Simulation summary

With DFT (r2SCAN), we obtain for SrSc3(BO3)4(11-20) (R32) (outermost layer O, subsurface 2 O and Sc and, on the other side, outermost layer 4 O, subsurface 2 Sc) a mean surface energy of 1.15 J/m² and a mean tensile surface stress averaged over directions of 0.5 N/m.